First-principles data

Q: What does DFT (PBEsol) give for MgScAlO4 (R3m) (on the lattice of CdScAlO4)?
A: The mean distance to the closest neighbouring atom is 2.026 Å and the mean Mg-site bond distance (CN = 4) is 2.043 Å.

Q: What does DFT (r2SCAN) give for a nanosheet of Cd1 Mo1 O6 Te1 (+1.5% in-plane uniaxial strain perpendicular to the shortest lattice vector)?
A: The mean distance to the closest neighbouring atom is 1.863 Å, the vertical distance between the top and bottom atoms is 7.841 Å, the shortest O–X distance (X in the first shell) is 1.709 Å, the longest O–neighbour distance in the first coordination sphere is 1.887 Å and the in-plane strain perpendicular to the loading direction is -1.314 %.

Q: What does DFT (PBE) give for monoclinic Al1 Ga1 O6 Sc2 (No. 8) (+2.4% biaxial strain parallel to (010), zero out-of-plane strain)?
A: The mean distance to the closest neighbouring atom is 1.965 Å, the shortest Ga–X distance (X in the first shell) is 1.874 Å and the longest Ga–neighbour distance in the first coordination sphere is 1.973 Å.

Task: estimate the DFT (PBEsol) result for Fe2GeS2Se (Pc) (-2.4% uniaxial strain along [001], other dimensions held).
Answer: mean distance to the closest neighbouring atom 2.201 Å, shortest S–X distance (X in the first shell) 2.112 Å and longest S–neighbour distance in the first coordination sphere 2.353 Å

Q: What does rev-vdW-DF2 give for orthorhombic Bi1 O6 Sn2 Ta1 (No. 25) (at the lattice parameters of Pb2BiTaO6)?
A: The mean distance to the closest neighbouring atom is 2.072 Å and the mean Sn-site bond distance (CN = 6) is 2.566 Å.

Task: estimate the DFT (PBEsol) result for tetragonal Ge1 Si3 Sn2 (No. 119) ([001]–[110] shear strain: +2.25%).
Answer: mean distance to the closest neighbouring atom 2.506 Å, shortest Ge–X distance (X in the first shell) 2.449 Å and longest Ge–neighbour distance in the first coordination sphere 2.466 Å

Q: What does DFT (PBE) give for monoclinic Au1 In4 Sb5 (No. 8) (at the lattice parameters of In4GaSb5)?
A: The mean distance to the closest neighbouring atom is 2.801 Å and the mean Au-site bond distance (CN = 4) is 2.695 Å.

Task: estimate the DFT (PBEsol) result for a nanosheet of Br5 Cr2 I1 (both in-plane lattice constants changed by +1%).
Answer: mean distance to the closest neighbouring atom 2.509 Å, vertical distance between the top and bottom atoms 3.016 Å, shortest Cr–X distance (X in the first shell) 2.482 Å and longest Cr–neighbour distance in the first coordination sphere 2.674 Å

Task: estimate the DFT (PBE) result for a nanosheet of Se1 Te1 Ti1 (uniaxial strain of +2% parallel to the shortest primitive vector).
Answer: mean distance to the closest neighbouring atom 2.624 Å, vertical distance between the top and bottom atoms 3.257 Å, shortest Ti–X distance (X in the first shell) 2.538 Å, longest Ti–neighbour distance in the first coordination sphere 2.817 Å and in-plane strain perpendicular to the loading direction -0.476 %

Q: What does DFT (PBE) give for nitratine (NaNO3) (R-3c) (+1.5% biaxial strain in the (11-20) plane, other dimensions held)?
A: The mean distance to the closest neighbouring atom is 1.507 Å, the shortest N–X distance (X in the first shell) is 1.269 Å and the longest N–neighbour distance in the first coordination sphere is 1.269 Å.

Task: estimate the DFT (PBEsol) result for a nanosheet of Cl2 I2 Mn1 Pb1 (both in-plane lattice constants changed by +4.8%).
Answer: mean distance to the closest neighbouring atom 2.767 Å, vertical distance between the top and bottom atoms 3.623 Å, shortest I–X distance (X in the first shell) 2.849 Å and longest I–neighbour distance in the first coordination sphere 3.208 Å

Task: estimate the DFT (PBE) result for a nanosheet of Pt1 S2 Se2 Sn1 (both in-plane lattice constants changed by +1.6%).
Answer: mean distance to the closest neighbouring atom 2.506 Å, vertical distance between the top and bottom atoms 3.073 Å, shortest Sn–X distance (X in the first shell) 2.618 Å and longest Sn–neighbour distance in the first coordination sphere 2.723 Å

Q: What does DFT (PBE) give for monoclinic Ag1 Cu5 I6 (No. 6) (+1.5% uniaxial deformation along [010], cell otherwise fixed)?
A: The mean distance to the closest neighbouring atom is 2.661 Å, the shortest I–X distance (X in the first shell) is 2.630 Å and the longest I–neighbour distance in the first coordination sphere is 2.834 Å.

Task: estimate the rev-vdW-DF2 result for CrCo3Tl2Se4 (P-4m2) (+2.4% shear strain between [110] and [001]) (remark: doubtful).
Answer: mean distance to the closest neighbouring atom 2.539 Å, shortest Se–X distance (X in the first shell) 2.338 Å and longest Se–neighbour distance in the first coordination sphere 2.393 Å

Q: What does DFT (r2SCAN) give for β-Sn3N4 (P63/m) (-3% biaxial strain in the (0001) plane, other dimensions held)?
A: The mean distance to the closest neighbouring atom is 1.999 Å, the shortest N–X distance (X in the first shell) is 1.990 Å and the longest N–neighbour distance in the first coordination sphere is 2.037 Å.

Q: What does PBE+D3(BJ) give for monoclinic Se2 Te2 V1 Zr1 (No. 6) ([010]–[001] shear strain: +4.5%)?
A: The mean distance to the closest neighbouring atom is 2.612 Å, the shortest Zr–X distance (X in the first shell) is 2.620 Å and the longest Zr–neighbour distance in the first coordination sphere is 2.918 Å.

Task: estimate the DFT (r2SCAN) result for tetragonal La1 Mg1 O4 Y1 (No. 107) (at the lattice parameters of MgLaScO4).
Answer: mean distance to the closest neighbouring atom 2.045 Å and average distance from the Y site to its first coordination shell 2.183 Å

Task: estimate the DFT (PBEsol) result for trigonal Al2 As6 Ga3 In1 (No. 157) (+1.6% biaxial strain parallel to (0001), zero out-of-plane strain).
Answer: mean distance to the closest neighbouring atom 2.487 Å, shortest As–X distance (X in the first shell) 2.460 Å and longest As–neighbour distance in the first coordination sphere 2.642 Å

Task: estimate the DFT (PBEsol) result for CoPt3Ge2Si2 (Pm) (on the lattice of CoNi3Ge2Si2).
Answer: mean distance to the closest neighbouring atom 2.287 Å and mean Pt-site bond distance (CN = 10) 2.535 Å

Q: What does DFT (PBEsol) give for a nanosheet of S5 Te1 W3 (both in-plane lattice constants changed by +1.5%)?
A: The mean distance to the closest neighbouring atom is 2.438 Å, the vertical distance between the top and bottom atoms is 3.516 Å, the shortest W–X distance (X in the first shell) is 2.396 Å and the longest W–neighbour distance in the first coordination sphere is 2.713 Å.

Q: What does DFT (PBE) give for GeHfO3 (Pm-3m) (on the lattice of GeTiO3)?
A: The mean distance to the closest neighbouring atom is 2.099 Å and the mean Hf-site bond distance (CN = 6) is 1.939 Å.

Task: estimate the rev-vdW-DF2 result for trigonal Bi1 Cl1 Ru1 (No. 156) (at the lattice parameters of NbBiCl).
Answer: mean distance to the closest neighbouring atom 2.609 Å and mean Ru-site bond distance (CN = 3) 2.503 Å

Q: What does DFT (PBEsol) give for orthorhombic As1 P1 Ta2 (No. 44) (+1.6% biaxial strain parallel to (100), zero out-of-plane strain)?
A: The mean distance to the closest neighbouring atom is 2.560 Å, the shortest Ta–X distance (X in the first shell) is 2.530 Å and the longest Ta–neighbour distance in the first coordination sphere is 2.631 Å.

Task: estimate the DFT (PBE) result for K2InCoF6 (Fm-3m) (remark: doubtful).
Answer: mean distance to the closest neighbouring atom 2.283 Å and mean In-site bond distance (CN = 6) 2.255 Å

Task: estimate the DFT (r2SCAN) result for monoclinic C6 Ta2 V1 W3 (No. 8) (-3% biaxial strain parallel to (010), zero out-of-plane strain).
Answer: mean distance to the closest neighbouring atom 2.152 Å, shortest V–X distance (X in the first shell) 2.118 Å and longest V–neighbour distance in the first coordination sphere 2.173 Å

Task: estimate the DFT (PBEsol) result for trigonal Ba2 Bi3 K1 O9 (No. 164) (at the lattice parameters of KBa2Nb3O9).
Answer: mean distance to the closest neighbouring atom 2.181 Å and mean Bi-site bond distance (CN = 6) 2.023 Å

Q: What does DFT (PBE) give for a nanosheet of Mo2 Re2 S10 W1 (both in-plane lattice constants changed by +3.6%)?
A: The mean distance to the closest neighbouring atom is 2.415 Å, the vertical distance between the top and bottom atoms is 3.105 Å, the shortest Re–X distance (X in the first shell) is 2.377 Å and the longest Re–neighbour distance in the first coordination sphere is 2.516 Å.

Q: What does DFT (PBE) give for a sheet of VSSe (+0.5% biaxial strain in its plane)?
A: The mean distance to the closest neighbouring atom is 2.387 Å, the vertical distance between the top and bottom atoms is 3.167 Å, the shortest V–X distance (X in the first shell) is 2.331 Å and the longest V–neighbour distance in the first coordination sphere is 2.532 Å.

Q: What does DFT (PBE) give for rhombohedral Ga3 O6 Sc1 (No. 148) (at the lattice parameters of ScIn3O6)?
A: The mean distance to the closest neighbouring atom is 2.054 Å and the mean Ga-site bond distance (CN = 6) is 2.143 Å.

Q: What does rev-vdW-DF2 give for monoclinic Pt3 S2 Se4 (No. 12) (-2.4% uniaxial deformation along [010], cell otherwise fixed)?
A: The mean distance to the closest neighbouring atom is 2.454 Å, the shortest S–X distance (X in the first shell) is 2.406 Å and the longest S–neighbour distance in the first coordination sphere is 2.409 Å.

Task: estimate the DFT (PBEsol) result for RuFe6 (C2/m) (+3% uniaxial strain along [010], other dimensions held).
Answer: mean distance to the closest neighbouring atom 2.424 Å, shortest Ru–X distance (X in the first shell) 2.474 Å and longest Ru–neighbour distance in the first coordination sphere 2.880 Å

Q: What does DFT (PBE) give for ScTaO4 (Cmmm) (on the lattice of VTaO4)?
A: The mean distance to the closest neighbouring atom is 1.975 Å and the mean Sc-site bond distance (CN = 6) is 2.056 Å.